Simulation summary

Task: estimate the rVV10 result for Ga₄S₂SeTe in No. 156.
Answer: compression modulus 32 GPa

Task: estimate the DFT (PBEsol) result for HfTiGeSi$_{3}$ in C2, monoclinic (uniaxial strain ε = -1% along [100]).
Answer: cell parameter a 4.888 Å, unit-cell edge length b 8.451 Å, length of lattice vector c 5.019 Å, crystallographic density D$_{x}$ 7.023 g cm⁻³, mean nearest-neighbor separation 2.594 Å and shortest Ge–neighbor distance in the first coordination shell 2.589 Å

Task: estimate the optB88-vdW result for Cu$_{2}$Ga$_{2}$Se$_{3}$Te in R3m, rhombohedral.
Answer: density of electronic states g(E) within roughly 0.2 eV on either side of the Fermi level 0.463 states/eV per atom

Task: estimate the SevenNet-0 (machine-learned potential) result for ReSTe in F-43m (-0.75% biaxial strain in the (001) plane).
Answer: total energy per atom referenced to zero strain 0.402 meV atom⁻¹ and mean in-plane stress (negative in compression) -0.372 GPa

Task: estimate the r2SCAN meta-GGA result for an ultrathin sheet of PbBi$_{2}$Te$_{4}$.
Answer: EA 4.33 eV

Task: estimate the GFN1-xTB (tight binding) result for Co$_{3}$Ni$_{5}$Si$_{3}$Ge in Pm, monoclinic.
Answer: compression modulus 101 GPa

Task: estimate the PET-MAD-S 1.6 (machine-learned potential) result for rhombohedral KAsF$_{6}$ in R$\bar{3}$, rhombohedral (+3% uniaxial deformation along [11$\bar{2}$0], cell otherwise fixed).
Answer: total energy per atom referenced to zero strain 1.504 meV atom⁻¹ and uniaxial stress (+ tensile, − compressive) 1.057 GPa

Task: estimate the DFT (PBEsol) result for an ultrathin sheet of HfSSe (in-plane ε$_{xx}$ = ε$_{yy}$ = +0.5%) (remark: without LO-TO splitting).
Answer: highest Γ-point phonon frequency 306 cm^-1

Q: What does DFT-LDA give for SnZnS$_{2}$ in P$\bar{6}$m2, hexagonal?
A: The lowest zone-center optical phonon frequency (negative if imaginary) is -34.79 cm^-1.

Q: What does DFT (PBE) give for CoPd$_{3}$Sn$_{2}$Bi$_{2}$ in Cmc2$_{1}$, orthorhombic?
A: The total magnetic moment per atom is 0.00 μ_B/atom.

Task: estimate the r2SCAN meta-GGA result for TiSiO4 in P21/c.
Answer: E$_{form}$ -3.07 eV/atom

Q: What does DFT (PBE) give for NiSnNb$_{2}$O$_{8}$ in C2/m, monoclinic (in the unit cell of NiSnV$_{2}$O$_{8}$)?
A: The mean nearest-neighbor separation is 1.869 Å and the average distance from the Nb site to its 4 nearest neighbors is 1.856 Å.